Computed values

Crystal; System; Theory; Remark; Result
melt-quenched amorphous InGaZnO4 (quench rate 270 K/ps); "interstitial H (charge 0; as H on metal; nearest metals Zn at 1.8 Å, Zn at 2.0 Å, In at 2.3 Å, Ga at 2.7 Å and Ga at 3.1 Å)"; HSE06 on r2SCAN geometries; "not checked against measurements; a learned potential made the glass; this form is never the stable one in HSE06"; "rms EPR linewidth ΔB_rms (whole pattern, In, Ga and H hyperfine structure) 21.5 mT; standard deviation of the complete electron paramagnetic resonance line shape from hyperfine coupling to all indium, gallium and hydrogen nuclei but the single largest contributor 15.7 mT; PR_spin (fraction of cell, ≈170 atoms) 0.036"
amorphous InGaO_x (In/Ga = 1/5); "O vacancy (charge +1; the missing O was bonded to 3 Ga; nearest metals Ga at 1.6 Å, Ga at 1.8 Å, Ga at 2.1 Å, Ga at 3.2 Å and Ga at 3.9 Å)"; DFT (r2SCAN); "not checked against measurements; a learned potential made the glass; this form is never the stable one in HSE06"; "rms EPR linewidth ΔB_rms (whole pattern, In, Ga and H hyperfine structure) 67.5 mT; standard deviation of the complete electron paramagnetic resonance line shape from hyperfine coupling to all indium, gallium and hydrogen nuclei but the single largest contributor 26.1 mT; PR_spin (fraction of cell, ≈180 atoms) 0.041"
amorphous GaZnO_x (Ga/Zn = 5/1); "O vacancy holding one H (charge 0; as H on metal; the missing O was bonded to 3 Ga; nearest metals Ga at 1.8 Å, Ga at 1.9 Å, Ga at 2.3 Å, Ga at 2.9 Å and Ga at 3.3 Å)"; HSE06 on r2SCAN geometries; "not checked against measurements; a learned potential made the glass; this form is never the stable one in HSE06"; "rms EPR linewidth ΔB_rms (whole pattern, In, Ga and H hyperfine structure) 71.9 mT; standard deviation of the complete electron paramagnetic resonance line shape from hyperfine coupling to all indium, gallium and hydrogen nuclei but the single largest contributor 25.1 mT; PR_spin (fraction of cell, ≈170 atoms) 0.038"
amorphous InZnO_x (In/Zn = 1/3); "O vacancy (charge +1; the missing O was bonded to 2 In and 2 Zn; nearest metals In at 2.0 Å, Zn at 2.4 Å, In at 2.5 Å, Zn at 2.7 Å and Zn at 2.8 Å)"; DFT (r2SCAN); "not checked against measurements; a learned potential made the glass; it may ionize in a larger cell; this form is never the stable one in HSE06"; "rms EPR linewidth ΔB_rms (whole pattern, In, Ga and H hyperfine structure) 204.2 mT; standard deviation of the complete electron paramagnetic resonance line shape from hyperfine coupling to all indium, gallium and hydrogen nuclei but the single largest contributor 28.0 mT; PR_spin (fraction of cell, ≈150 atoms) 0.089"